DFT results

scheelite-type ZnSrF4 by DFT (r2SCAN) -> formation energy -3.40 eV per atom
NaCa7Ni15O40P [No. 6] by r2SCAN+U -> formation energy -1.37 eV per atom